First-principles data

a single Mo adatom at an A step (with a square microfacet) of Rh(111) / transition-state theory on RPBE with PBEsol's prefactor (remark: the same calculation in r2SCAN+rVV10 missed its lab check on barriers; the adatom is metastable, as it's lower once it enters or rearranges the surface) / edge-diffusion jump rate per path along the base of the step at 25 °C: 0.14 s⁻¹ / edge-diffusion jump rate per path along the base of the step at 100 °C: 72 s⁻¹ / edge-diffusion jump rate per path along the base of the step at 250 °C: 87000 s⁻¹ / edge-diffusion jump rate per path along the base of the step at 400 °C: 4.5e+06 s⁻¹
single copper adatom at the B-type step edge, with its triangular microfacet, on ruthenium (0001) / transition-state theory on RPBE with PBEsol's prefactor (remark: the same calculation in r2SCAN+rVV10 missed its lab check on barriers) / edge-diffusion jump rate per path along the base of the step at 25 °C: 140000 s⁻¹ / edge-diffusion jump rate per path along the base of the step at 100 °C: 3.9e+06 s⁻¹ / edge-diffusion jump rate per path along the base of the step at 250 °C: 1.7e+08 s⁻¹ / edge-diffusion jump rate per path along the base of the step at 400 °C: 1.4e+09 s⁻¹
single tantalum adatom at the B-type step edge, with its triangular microfacet, on copper (111) / transition-state theory on r²SCAN+rVV10 (remark: this method missed its lab check on barriers; the adatom is metastable, as it's lower once it enters or rearranges the surface; functionals disagree on its spin) / edge-diffusion jump rate per path along the base of the step at 25 °C: 5.8e+06 s⁻¹ / edge-diffusion jump rate per path along the base of the step at 100 °C: 7.5e+07 s⁻¹ / edge-diffusion jump rate per path along the base of the step at 250 °C: 1.4e+09 s⁻¹ / edge-diffusion jump rate per path along the base of the step at 400 °C: 7e+09 s⁻¹